We ran r2SCAN on HSE06 geometries on Sr on Al's site in wurtzite AlN in P63mc (charge +2, spin 3/2, about Cs symmetry, nucleus: Sr with 5 N at 2.26 to 2.93 Å, part of the defect, 2.3 Å from the atom with the most spin) (remark: the ground state is unsure) and found that its net unpaired spin inside the atomic Voronoi polyhedron is 0.146 electrons. We ran r2SCAN on HSE06 geometries on a manganese substitutional on silicon in zinc-blende Si₀.₅Ge₀.₅ (an ordered alloy, charge -2, spin 5/2, about Td symmetry, nucleus: Si with 4 Ge at 2.39 to 2.40 Å, 7.88 Å from the atom with the most spin, mean of 12 alike) (remark: a mean over unlike nuclei or directions) and found that its net unpaired spin inside the atomic Voronoi polyhedron is 0.005 electrons. We ran r2SCAN on HSE06 geometries on the complex formed by a calcium substitutional on gallium and an iron substitutional on gallium in hexagonal GaN (charge 0, spin 2, about Cs symmetry, nucleus: Fe with 4 N at 1.82 to 1.95 Å, part of the defect and with the most spin) and found that its net unpaired spin inside the atomic Voronoi polyhedron is 3.405 electrons. When the complex formed by a titanium substitutional on hafnium and the hydrogen interstitial in HfO₂ in Pca2₁, No. 29 (charge +2, spin 1/2, about C1 symmetry, nucleus: Ti with 7 O at 1.89 to 2.43 Å and 1 H at 2.33 Å, part of the defect, 2.07 Å from the atom with the most spin) is calculated with HSE06 (remark: the electron may be partly the host's own), the net unpaired spin inside the atomic Voronoi polyhedron is -0.045 electrons, the atomic s spin population ρ_s (PAW sphere) is -0.002 electrons, the p-orbital spin population in the atom's PAW sphere is -0.003 electrons and the d-projected spin magnetization within the atom's PAW sphere is -0.044 electrons. We ran PBEsol on HSE06 geometries on N on O's site next to Sb on Sn's site in rutile SnO2 in P42/mnm (charge +1, spin 1/2, about Cs symmetry, nucleus: Sn with 5 O at 2.04 to 2.13 Å and 1 N at 2.14 Å, 2.14 Å from the atom with the most spin) and found that its net unpaired spin inside the atomic Voronoi polyhedron is -0.005 electrons. We ran HSE06 on F on O's site next to Ge on La's site in hexagonal La2O3 in P-3m1 (charge +1, spin 1/2, on the O site with 6 La at a mean 2.73 Å, about Cs symmetry, nucleus: F with 5 La at 2.54 to 2.91 Å, part of the defect, 3.3 Å from the atom with the most spin) (remark: this charge is never the stable one) and found that its net unpaired spin inside the atomic Voronoi polyhedron is 0.016 electrons and its p-orbital spin population in the atom's PAW sphere is 0.002 electrons. When the complex formed by substitutional antimony and substitutional tellurium in diamond cubic Si in Fd3̄m, No. 227 (charge 0, spin 1/2, about C3v symmetry, nucleus: Si with 4 Si at 2.36 Å, 4.48 Å from the atom with the most spin, mean of 3 alike) is calculated with PBEsol on HSE06 geometries (remark: the cell is far too small for this state), the net unpaired spin inside the atomic Voronoi polyhedron is 0.003 electrons. We ran HSE06 on a scandium substitutional on silicon in 4H-SiC in P6₃mc, No. 186 (4H polytype, charge 0, spin 1/2, on the quasi-cubic site of Si, about Cs symmetry, nucleus: Si with 4 C at 1.86 to 1.89 Å, 4.5 Å from the atom with the most spin, mean of 2 alike) and found that its net unpaired spin inside the atomic Voronoi polyhedron is 0.009 electrons, its p-orbital spin population in the atom's PAW sphere is 0.006 electrons and its d-projected spin magnetization within the atom's PAW sphere is 0.003 electrons. When Nb on Ge's site in diamond-cubic Ge in Fd-3m (at the measured lattice, charge -1, spin 1, about Td symmetry, nucleus: Nb with 4 Ge at 2.53 Å, part of the defect and with the most spin) is calculated with PBEsol on HSE06 geometries, the net unpaired spin inside the atomic Voronoi polyhedron is 1.401 electrons. We ran PBEsol on HSE06 geometries on N on O's site next to P on Si's site in ZrSiO4 in I41/amd (charge +1, spin 1/2, about Cs symmetry, nucleus: Si with 4 O at 1.62 to 1.63 Å, 3.55 Å from the atom with the most spin, mean of 2 alike) and found that its net unpaired spin inside the atomic Voronoi polyhedron is 0.000 electrons. When the complex formed by a hafnium substitutional on yttrium and a nitrogen substitutional on oxygen in C-type Y₂O₃ (charge -1, spin 1/2, on the Y site with 6 O at a mean 2.28 Å, about C1 symmetry, nucleus: Hf with 1 N at 2.03 Å and 5 O at 2.09 to 2.35 Å, part of the defect, 3.58 Å from the atom with the most spin) is calculated with DD-PBE0 on HSE06 geometries, the net unpaired spin inside the atomic Voronoi polyhedron is 0.004 electrons. We ran DD-PBE0 on HSE06 geometries on the complex formed by a tin substitutional on gallium and the hydrogen interstitial in cubic GaAs (charge +1, spin 1/2, about C3v symmetry, nucleus: Ga with 4 As at 2.44 to 2.48 Å and 1 H at 2.74 Å, 4.1 Å from the atom with the most spin, mean of 3 alike) (remark: this charge is never the stable one) and found that its net unpaired spin inside the atomic Voronoi polyhedron is 0.011 electrons. When Nb on Zr's site next to a vacancy of O in monoclinic ZrO2 in P21/c (charge 0, spin 1/2, on the O site with 4 Zr at a mean 2.21 Å, about C1 symmetry, nucleus: Zr with 6 O at 2.03 to 2.31 Å, 3.35 Å from the atom with the most spin) is calculated with r2SCAN on HSE06 geometries, the net unpaired spin inside the atomic Voronoi polyhedron is 0.004 electrons. We ran HSE06 on the complex formed by a germanium substitutional on silicon and a hafnium substitutional on silicon in α-quartz SiO₂ (charge -1, spin 1/2, about C1 symmetry, nucleus: Si with 4 O at 1.59 to 1.64 Å, 3.08 Å from the atom with the most spin) (remark: a lower, rearranged state exists) and found that its net unpaired spin inside the atomic Voronoi polyhedron is 0.008 electrons, its atomic s spin population ρ_s (PAW sphere) is 0.002 electrons, its p-orbital spin population in the atom's PAW sphere is 0.004 electrons and its d-projected spin magnetization within the atom's PAW sphere is 0.003 electrons. We ran PBEsol on HSE06 geometries on a platinum substitutional on aluminum in alpha-Al₂O₃ in R3̄c, No. 167 (charge -1, spin 1, about C3 symmetry, nucleus: Pt with 6 O at 2.09 to 2.22 Å, part of the defect and with the most spin) and found that its net unpaired spin inside the atomic Voronoi polyhedron is 1.258 electrons. When the complex formed by an aluminum substitutional on silicon and a fluorine substitutional on oxygen in HfSiO₄ in I4₁/amd, No. 141 (charge +1, spin 1/2, about C1 symmetry, nucleus: F with 1 Al at 1.73 Å and 2 Hf at 2.19 to 2.48 Å, part of the defect, 2.78 Å from the atom with the most spin) is calculated with PBEsol on HSE06 geometries, the net unpaired spin inside the atomic Voronoi polyhedron is 0.002 electrons. We ran r2SCAN on HSE06 geometries on the complex formed by an aluminum substitutional on zirconium and a titanium substitutional on hafnium in ordered Hf₀.₅Zr₀.₅O₂ in Pc, No. 7 (polar orthorhombic phase, Hf and Zr in alternate (001) planes, charge 0, spin 1/2, about C1 symmetry, nucleus: Hf with 7 O at 2.00 to 2.31 Å, 2.31 Å from the atom with the most spin) (remark: a lower, rearranged state exists) and found that its net unpaired spin inside the atomic Voronoi polyhedron is -0.008 electrons.